Simulation summary

1. ordered GaP<sub>0.6</sub>As<sub>0.4</sub>(1 0 0) (C2, no. 5), thickness t = 8.7 Å: PET-OMat-S (machine-learned potential) surface energy γ 1.0 J m⁻²
2. Ba<sub>4</sub>Pt<sub>4</sub>In<sub>2</sub>SnPbGe<sub>8</sub> (I4mm, no. 107): rev-vdW-DF2 computed energy gap 0.0 eV
3. MgSc<sub>3</sub>Au<sub>2</sub> (P4/mmm, no. 123), neutral scandium vacancy (13-fold site), 54-atom simulation cell, with respect to the elemental phases: PBEsol defect formation energy 1.4 eV
4. MoRh(1 1 0) (P4/mmm, no. 123), thickness t = 5.8 Å: PBEsol work function Φ 4.6 eV
5. GeSi<sub>11</sub> (R3, no. 146), indium substitutional on germanium, 1 of 4 replaced: PBEsol (remark: doubtful) substitution energy E<sub>sub</sub> 1.2 eV
6. BaSrBiAt (R3m, no. 160), sodium substitutional on strontium, 1 of 7 replaced: PBEsol (remark: doubtful) net spin magnetization integrated over the cell 0.499 μ_B, maximum spin magnetic moment on a single atom 0.069 μ_B
7. ordered In<sub>3</sub>Ga<sub>6</sub>As<sub>1.5</sub>Sb<sub>6.5</sub>Bi (Cm, no. 8), near configuration: PET-MAD-S 1.6 (machine-learned potential) binding energy E<sub>b</sub> of the defect pair (negative for attraction) -0.039 eV
8. La2Mo2C3 (C2/m), (010) surface, 8.6 Å film: r²SCAN surface energy γ 1.6 J m⁻²
9. Zr<sub>2</sub>AsN (P4/mmm, no. 123): r²SCAN V/N 16 Å³/atom
10. PbSn<sub>4</sub>Te<sub>5</sub> (I4/m, no. 87): PET-OMat-S (machine-learned potential) formation enthalpy -0.3 eV/atom
11. Ir<sub>3</sub>Sn<sub>7</sub> (Im-3m, no. 229): HSEsol density of states N(E) averaged over approximately E<sub>F</sub> ± 0.4 eV 0.112 states/eV per atom
12. YSc<sub>2</sub>N (R-3m, no. 166): SevenNet-0 (machine-learned potential) formation enthalpy -1.1 eV/atom